DFT results

We ran DFT-PBEsol on ZnMgSe2 (R3m, No. 160) (1.5 GPa) and found that its lattice parameter a is 4.048 Å, its unit-cell parameter c is 19.97 Å, its density is 4.352 g/cc, its mean nearest-neighbour (NN) spacing is 2.454 Å, its minimum first-shell distance around Se is 2.423 Å and its first-shell Se bond distance (max.) is 2.553 Å.